Calculated properties

crystal & symmetry & case & theory & remark & result \\
\hline
otherwise H-terminated Si(110) & - & reaction SiH2Cl2(g) → SiH2Cl* + Cl* (dissociative adsorption) at two top atoms that face each other across a trough (bare Si and bare Si), 1.25 nm² supercell & RPBE//r2SCAN+rVV10 & not checked against measurements & energy of adsorption before reaction, with negative values for bound states 0.16 eV; reaction energy relative to the separated reactants -1.53 eV \\
amorphous Al$_{2}$O$_{3}$ bearing 7.2 OH groups per square nanometer & - & Si atom (in a molecule with no bond to the surface; bonded to 3 H and N; one of 3 alike) of intact adsorbed trisilylamine, surface coverage 0.90 nm⁻² & HSE06 ΔSCF on r2SCAN+rVV10 geometries & its lab check passed, but had no case like this; one small patch, and a learned potential made the glass; the surface is metastable, as it has a lower form & Si 2p3/2 core ionization energy (relative to the vacuum level of the surface with no adsorbate, calibrated using one experimental peak) 105.86 eV \\
FeF3(01-12) at its fivefold site & - & 1.33 nm² cell & r2SCAN+rVV10 & - & energy of the slab's highest occupied electronic state, with the vacuum level at zero -9.23 eV; absolute conduction band edge energy of the slab (vacuum scale) -7.14 eV \\
a-In–Ga–Zn–O with cation ratio In:Ga:Zn = 1:1:4 & - & Ga atom (bonded to 4 O; 3.63 Å from the defect) at interstitial H (charge +1; as a hydroxyl; nearest metals Zn at 2.4 Å, In at 2.5 Å, Zn at 2.5 Å, In at 2.6 Å and Zn at 2.7 Å) & DFT (r2SCAN) & such values missed their lab check; a learned potential made the glass; includes a lasting rearrangement of the glass & quadrupole interaction constant C_Q of the ⁷¹Ga nucleus -16.2 MHz; asymmetry η$_{Q}$ of the quadrupole coupling tensor 0.86 \\
α-cristobalite SiO$_{2}$(101) surface with 4.9 single silanol groups per nm² & - & band of the scissor of OH2 bonded to Y (one mode per cell) at the reacting site before the step Y-O-H* + HfCl4 → Y-O-HfCl3* + HCl (earlier: YCp3 binds at O-H and loses Cp as CpH, then H2O replaces the grafted group's Cp with OH, releasing CpH (twice)), 1.6 nm² surface cell & rev-vdW-DF2 & not checked against measurements; one OH had gained or lost an atom beforehand, which the equation doesn't show & infrared intensity I$_{⊥}$ (per cell, field perpendicular to the surface plane) 22 km/mol \\
p(2×2) buckled-dimer reconstruction of clean Ge(100) & - & band of the skeletal bend at Ge bonded to three Ge and N (mixed with the motion of the slab's own bonds; torsion of CH3 bonded to N; one mode per cell) at the reacting site after the step SiMe3(NMe2) → SiMe3* + NMe2*, 1.3 nm² surface cell & r2SCAN+rVV10 & not checked against measurements; the product may have lower forms & infrared intensity I$_{⊥}$ (per cell, field perpendicular to the surface plane) 0.0 km/mol \\
indium gallium oxide (amorphous, 1 In per 2 Ga) & - & O atom (neighbours Ga at 1.81 Å (which has 4 O), Ga at 1.83 Å (4 O), Ga at 2.04 Å (4 O); 2.42 Å from the defect) at an O vacancy holding two H (charge 0; as two H on metals; the missing O was bonded to 1 In and 2 Ga; nearest metals Ga at 2.0 Å, Ga at 2.2 Å, In at 2.3 Å, Ga at 2.8 Å and Ga at 3.5 Å) & DFT (r2SCAN) & such values missed their lab check; a learned potential made the glass & C_Q (e²qQ/h) of ¹⁷O 5.91 MHz; asymmetry η$_{Q}$ of the quadrupole coupling tensor 0.63 \\
initially clean Al(110) with 2.2 Br atoms added per nm² & - & recoil ejection of AlBr from the surface, center-of-mass impulse on AlBr along the outward normal, with its Al atom 2.31 Å below the highest atom and 7 Al-Al bonds to the substrate, cell area 0.90 nm², T = 0 K & DFT (r2SCAN) & this method missed its lab check on differences between elements' cohesive energies & energy to remove a neutral AlBr fragment to infinity without any relaxation 2.44 eV \\
bare (100) face of TiN & - & C atom (bonded to H and 2 C, and to Ti of the surface; one of 2 alike) of intact adsorbed CoCp(CO)2, surface coverage 0.86 nm⁻² & RPBE ΔSCF on r2SCAN+rVV10 geometries & its lab check passed, but had no case like this; partly dissociated, with a bond stretched by over 18% & BE(C 1s) relative to the Fermi edge with single-line experimental calibration 284.29 eV \\
otherwise clean InP(111)A-2×2 & - & reaction H* + H* → H2(g) (recombinative desorption) at two bonded surface atoms (In-H and P-H), 1.80 nm² supercell & RPBE//r2SCAN+rVV10 & not checked against measurements & net reaction energy to the desorbed, separated products -0.12 eV; reaction energy to the adsorbed products, before desorption -0.09 eV; energy needed to release the adsorbed product into the gas phase -0.03 eV \\
clean Ir(111) & - & band of the bend of CH bonded to two C and Ir (mixed with the skeletal bend at CH bonded to two C and Ir; the 6th highest in wavenumber of 6 such; one mode per cell) at the reacting site after the step Pt(MeCp)Me3 → Pt(MeCp)Me2* + Me*, 1.0 nm² surface cell & rev-vdW-DF2 & such values missed their lab check in r2SCAN+rVV10; other bonds also changed, which the equation doesn't show; the product may have lower forms & harmonic vibrational wavenumber ν̃ 599 1/cm \\
monoclinic O$_{2}$Zr & - & Cr-for-Zr substitution, charge -1, spin 3/2, about C1 symmetry, nucleus: Zr with 7 O at 2.05 to 2.27 Å, 3.12 Å from the atom with the most spin & hybrid DFT (HSE06) & not checked against measurements & e²qQ/h (⁹¹Zr) -23.3 MHz; asymmetry of the EFG tensor 0.23 \\
indium zinc oxide (amorphous, 1 In per 5 Zn) & - & In atom (bonded to 5 O; 3.15 Å from the defect) at interstitial H (charge -1; as H on metal; nearest metals Zn at 1.6 Å, In at 1.9 Å, Zn at 2.2 Å, Zn at 3.1 Å and In at 3.2 Å) & DFT (r2SCAN) & not checked against measurements; a learned potential made the glass; usually not the lowest form at this charge; includes a lasting rearrangement of the glass; without the cell's charged background, about 0.2 eV higher per unit of positive charge; with the core hole its sign may differ & initial-state In 1s core-level binding energy shift relative to the In average in the defect-free film 0.00 eV; initial-state chemical shift of the In 1s XPS binding energy from the same atom's defect-free value 0.08 eV \\
HCOO/Rh(111) with 1.9 EtCp nm⁻² preadsorbed & - & supercell area of 1.57 nm² & rev-vdW-DF2 & this method missed its lab check on clean surfaces; the clean surface's cell may differ in width & adsorption energy penalty vs. the clean surface (positive = weaker binding) -0.06 eV \\
near-interface N_O in an a-HfO$_{2}$/a-InGaZn$_{4}$O$_{7}$ stack & - & distance to interface 2 = 0.7 Å, in a-HfO$_{2}$, Hf coordination number 3 & HISS & one site in one model; shallow levels aren't counted; the defect moves or rebonds away from this site; includes a wider rearrangement of the stack; a more oxidized form may be more stable; its depth differs with its charge & preferred charge state for a Fermi level at the valence band top of amorphous InGaZn$_{4}$O$_{7}$ 5 e; thermodynamically stable charge state for E$_{F}$ at the a-InGaZn$_{4}$O$_{7}$ CBM -1 e \\
wurtzite GaN & P6$_{3}$mc & interstitial Li neighboring a Mn-for-Ga substitution, charge 0, spin 5/2, about Cs symmetry, nucleus: N with 1 Li at 1.94 Å, 3 Ga at 1.94 to 1.95 Å and 1 Mn at 2.15 Å, 2.15 Å from the atom with the most spin & hybrid DFT (HSE06) & - & net p-electron spin within the atom's projector augmented-wave sphere 0.018 electrons \\
COOH adsorbed on the (0001) surface of ruthenium precovered with 1.3 hfac per nm² & - & 1.59 nm² cell, hfac: hexafluoroacetylacetonate & r2SCAN+rVV10//rev-vdW-DF2 & the same calculation in rev-vdW-DF2 missed its lab check on clean surfaces & formation energy relative to H$_{2}$O(g), CH$_{4}$(g) and H$_{2}$(g) 1.03 eV \\
two-Si-coordinated N dangling bond with extra H near the interface of Si$_{3}$N$_{4}$ and the polar faces of Al$_{0.25}$Ga$_{0.75}$N & - & 3.4 Å from the N-face Al$_{0.25}$Ga$_{0.75}$N (000$\bar{1}$) interface (interface 2) into the amorphous Si$_{3}$N$_{4}$ & DFT (r2SCAN) & one site in one model; a lower structure may be missing; not checked against measurements & final-minus-initial energy of the passivation reaction, exchanging atoms with molecular H$_{2}$, at E$_{F}$ = E$_{v}$ + E$_{g}$/2 of Al$_{0.25}$Ga$_{0.75}$N -1.93 eV \\
amorphous GeSe & - & reaction Ge-Ge + NH3 → Ge-NH2 + H-Ge of one molecule with one Ge-Ge bond, at one 2.64 Å bond picked as typical, with the attacked Ge bonded to 2 Se and 1 Ge, and the leaving Ge to 2 Se and 2 Ge at angles of 109°, 111° and 131° to the bond & r2SCAN+rVV10 & barely checked against measurements; a learned potential made the glass; other bonds change too; probably about 0.2 eV too low, to judge by coupled cluster on molecules; includes a lasting rearrangement of the glass & E$_{TS}$ (vs. free gas + empty glass) 2.30 eV \\
Si dangling bond (backed by three C) with B in place of the Si near the interface of nitrided SiO2 on the polar faces of 4H-SiC & - & Si-face 4H-SiC(0001)/nitrided SiO$_{2}$ interface 1, 0.7 Å on the 4H-SiC side & hybrid DFT (HSE06) & one site in one model; this method missed its lab check & A$_{iso}$(11B) of the atom with the highest spin population, q = -1 43.2 MHz \\
MgO & Fm-3m & Ti on Mg's site next to a vacancy of O, charge 0, spin 1, about C4v symmetry, nucleus: O with 5 Mg at 2.08 to 2.12 Å and 1 Ti at 2.14 Å, 2.14 Å from the atom with the most spin, mean of 4 alike & PBEsol on HSE06 geometries & - & isotropic ¹⁷O HFCC 0.20 MHz; anisotropic ¹⁷O hyperfine coupling constant b (A∥ = a + 2b) -2.79 MHz; ¹⁷O nuclear quadrupole coupling e²Qq/h 0.84 MHz; site spin magnetisation (Voronoi-cell integration) 0.042 electrons \\
4H-SiC & P63mc & B on Si's site next to Sc on Si's site, 4H polytype, charge 0, on the Si site with 4 C at 1.88 to 1.89 Å, atom: Sc with 5 C at 2.11 to 2.90 Å, part of the defect & HSE06 ΔSCF on r2SCAN geometries & such values missed their lab check, which had only other elements & Sc 2p XPS chemical shift vs. Sc on the Si site (q = -1) 1.37 eV \\
a-In–Ga–Zn–O with cation ratio In:Ga:Zn = 1:4:1 & - & O atom (bonded to 1 In, 1 Ga and 1 Zn; 3.35 Å from the defect) at an O vacancy holding two H (charge 0; as two H on metals; the missing O was bonded to 1 In, 1 Ga and 2 Zn; nearest metals Zn at 1.9 Å, Zn at 2.0 Å, In at 2.2 Å, Ga at 2.3 Å and Ga at 3.6 Å) & LAK on r2SCAN geometries & such values missed their lab check; a learned potential made the glass; includes a lasting rearrangement of the glass & C_Q (e²qQ/h) of ¹⁷O 5.39 MHz \\
beta-N$_{4}$Si$_{3}$ & - & interstitial H neighboring a C-for-N substitution, N sublattice position coordinated by 3 Si atoms, mean separation 1.73 Å, total spin magnetization 0 μB (charge state +2), 1 μB (charge state +1), metastable state of the +1 defect & DFT (r2SCAN) & one charge is never the lowest (negative U); the pair isn't bound at some charges; one charge would lose its carrier to a band & configuration-coordinate difference ΔQ between the q = +2 and q = +1 equilibrium geometries 3.24 amu^½ Å; peak atomic displacement for the +2/+1 charge-state pair 0.59 Å \\